Calculated properties

Compound & Symmetry & System & Functional & Remark & Result & expt. \\
\hline
YTl$_3$F$_6$ & P2$_1$/c & - & HSE06 & - & calculated minimum direct band gap 5.19 eV & - \\
Bi$_2$BaTe$_2$Se$_2$ & R$\bar{3}$m & - & rev-vdW-DF2 & - & calculated minimum direct band gap 0.49 eV & - \\
Li5SbS & I41md & - & HSE06 & - & calculated minimum direct band gap 2.43 eV & - \\
beryllium metaphosphate (BeP$_2$O$_6$) & P4$_3$2$_1$2 & - & r2SCAN & - & calculated minimum direct band gap 6.73 eV & - \\
CdThSnBr8 & I-4 & - & HSE06 & - & calculated minimum direct band gap 3.94 eV & - \\
lithium hexafluorotantalate (LiTaF$_6$) & R$\bar{3}$ & - & HSE06 & - & calculated minimum direct band gap 8.71 eV & - \\
CuNa$_2$As & P6$_3$/mmc & - & HSE06 & - & calculated minimum direct band gap 0.22 eV & - \\
type-a potassium copper trifluoride & - & - & HSE06 & - & calculated minimum direct band gap 4.47 eV & - \\
AlInCdTe$_4$ & P3m1 & - & HSE06 & - & calculated minimum direct band gap 0.86 eV; volumetric mass density 5.20 g cm⁻³; E$_{hull}$ (compound itself excluded from the hull) 96 meV/atom & - \\
CdNiO2 & R-3m & - & r²SCAN+U & - & calculated minimum direct band gap 1.12 eV & - \\
PbPtBr6 & P42/m & - & r2SCAN & - & calculated minimum direct band gap 1.69 eV & - \\
MgS2 & P-421m & - & HSEsol & - & calculated minimum direct band gap 2.83 eV; volumetric mass density 2.53 g cm⁻³; E$_{hull}$ (compound itself excluded from the hull) 200 meV/atom & - \\
ordered Cs$_{0.8}$Rb$_{0.2}$Au & I4/m & - & PBE & - & calculated minimum direct band gap 2.24 eV & - \\
seleninyl bromide (SeOBr$_2$) & P$\bar{1}$ & - & HSE06+D3 & - & calculated minimum direct band gap 3.39 eV; volumetric mass density 3.86 g cm⁻³ & SeOBr2 (monoclinic, P21): density = 3.5 g/cm³ \\
KNa2Be3Sb3 & P-62m & - & HSEsol & - & calculated minimum direct band gap 1.12 eV; volumetric mass density 3.58 g cm⁻³; E$_{hull}$ (compound itself excluded from the hull) 33 meV/atom & - \\
B2 cesium iodide & - & - & HSE06 & - & calculated minimum direct band gap 4.89 eV & band gap = 6.4 eV \\
Sr2TeI2 & R-3m & - & HSE06 & - & calculated minimum direct band gap 4.13 eV & - \\
Cu3AuI6 & C2/m & - & HSE06 & - & calculated minimum direct band gap 0.48 eV & - \\
CH$_{10}$O$_4$N$_2$S$_2$ & P1 & spin-unpolarized & r²SCAN+D4 & - & calculated minimum direct band gap 5.13 eV & - \\
barium samarium niobate (Ba$_2$SmNbO$_6$) & Fm$\bar{3}$m & - & r²SCANh & 4f levels left out & calculated minimum direct band gap 4.35 eV & - \\
LuCaNaF$_6$ & P3 & - & HSE06 & - & calculated minimum direct band gap 9.67 eV; volumetric mass density 5.38 g cm⁻³; E$_{hull}$ (compound itself excluded from the hull) 2 meV/atom & - \\
Hg$_3$Te$_2$Br$_2$ & I2$_1$3 & - & HSE06 & - & calculated minimum direct band gap 2.71 eV & band gap = 2.7 eV (cubic) \\
double perovskite La$_2$LiSbO$_6$ & - & - & HSE06 & - & calculated minimum direct band gap 6.29 eV & - \\
AuRbI$_2$ & P2/m & - & HSE06 & - & calculated minimum direct band gap 3.62 eV; volumetric mass density 4.32 g cm⁻³ & - \\
FeAg$_2$LiF$_6$ & Fm$\bar{3}$m & - & HSE06 & - & calculated minimum direct band gap 4.33 eV; volumetric mass density 5.32 g cm⁻³ & - \\
BeLiBO$_3$ & P$\bar{6}$ & - & HSE06 & - & calculated minimum direct band gap 6.51 eV & - \\
TcMgLa$_2$O$_6$ & P2$_1$/c & - & r2SCAN & - & calculated minimum direct band gap 1.79 eV & - \\
thorium nitride iodide (ThNI) & P4/nmm & - & optB88-vdW & - & calculated minimum direct band gap 2.66 eV & - \\
RhLu$_3$O$_6$ & P2$_1$/c & - & HSE06 & - & calculated minimum direct band gap 3.87 eV & - \\
Y2BiS3Cl3 & Pmmn & - & HSE06 & - & calculated minimum direct band gap 2.79 eV & - \\
VNaO$_2$F$_2$ & I4$_1$md & - & HSE06 & - & calculated minimum direct band gap 3.24 eV & - \\
TiTcS2Br2 & Imm2 & - & HSE06 & - & calculated minimum direct band gap 1.52 eV & - \\